Simulation summary

| compound | functional | remark | activation energy including any defect formation [eV] |
|---|---|---|---|
| Cr diffusion in bulk fcc Au | RPBE | the same calculation in r2SCAN missed its lab check | 1.09 |